{"compound": "Na2ZnGeCl6", "space_group": "R3, rhombohedral", "method": "r2SCAN meta-GGA", "remark": "doubtful", "directional harmonic mean hole mass ⟨1/m_h*⟩⁻¹ [m0]": 4.694}
{"compound": "Hg3Zn5S7Se", "space_group": "P3m1", "method": "r2SCAN meta-GGA", "directional harmonic mean hole mass ⟨1/m_h*⟩⁻¹ [m0]": 0.385}